When MgLuPd4In2 [#166] is calculated with hybrid DFT (HSE06), the calculated band-gap energy is 0.0 eV. When V2Au [#12] (biaxial ε_∥ = +1%, (100) plane) is calculated with HISS, the calculated band-gap energy is 0.0 eV. When In8P3Sb5 [Cm] (Cm order with 54% unlike pairs) is calculated with MS-B86bl, the calculated band-gap energy is 0.0 eV. When RhNiAl [#156] is calculated with DFT (r2SCAN), the calculated band-gap energy is 0.0 eV. When AsS (arsenic monosulfide) [#164] is calculated with HSE06+D3(BJ), the calculated band-gap energy is 0.4 eV. Measurements on AsS (realgar, P21/c) find an optical gap of 2.4 eV (photoconductivity). We ran hybrid DFT (HSE06) on Fr2PdF6 [Fm-3m] and found that its calculated band-gap energy is 4.6 eV. When ordered Ta0.1Nb0.9 [#123] is calculated with hybrid DFT (HSE06), the calculated band-gap energy is 0.0 eV. When ζ-niobium(V) oxide is calculated with GW (G₀W₀@r²SCAN), the calculated band-gap energy is 3.9 eV. In experiments on Nb2O5 (phase not stated), the band gap is 3.48 eV. When TiGa4 [#229] is calculated with DFT (r2SCAN), the calculated band-gap energy is 0.0 eV. When Ru8Si [#139] is calculated with HSEsol, the calculated band-gap energy is 0.0 eV. We ran MS2 on BaAgAl6 [#123] and found that its calculated band-gap energy is 0.0 eV. We ran DFT-PBEsol on Sr2CuF6 [#64] and found that its calculated band-gap energy is 1.3 eV.